V3Sb2 (R-3m, #166) / DFT (PBEsol) / average DOS within approximately ±0.4 eV of the Fermi level 0.809 states/eV per atom
TaSiC2 (P63mc, #186), indium substitutional on silicon (In_{Si}), 1 out of 8 / DFT (r2SCAN) / average DOS within approximately ±0.4 eV of the Fermi level 0.287 states/eV per atom
MoNbS2Se2 (P3m1, #156) / PBEsol+D3(BJ)-ATM+SOC / average DOS within approximately ±0.4 eV of the Fermi level 0.383 states/eV per atom
NbRu2Al (Fm-3m, #225) / DFT (LDA) / average DOS within approximately ±0.4 eV of the Fermi level 0.125 states/eV per atom
NiAs-type MnSb / DFT (PBE) / average DOS within approximately ±0.4 eV of the Fermi level 0.668 states/eV per atom / spin polarization near the Fermi level -16.63 % / highest spin moment of any atom 3.235 μB [experiment: ordered moment 3.3 μB (powder, for Mn, 293 K, form factor extrapolated to H = 0, neutron diffraction)]
MoPt2-type VNi2, neutral vanadium-on-nickel antisite, simulation box of 27 atoms / DFT (r2SCAN) / average DOS within approximately ±0.4 eV of the Fermi level 0.892 states/eV per atom
pyrite-type PdAs2 / DFT (r2SCAN) / average DOS within approximately ±0.4 eV of the Fermi level 0.221 states/eV per atom
Hf2CSn MAX phase (P63/mmc, #194) / WC / average DOS within approximately ±0.4 eV of the Fermi level 0.354 states/eV per atom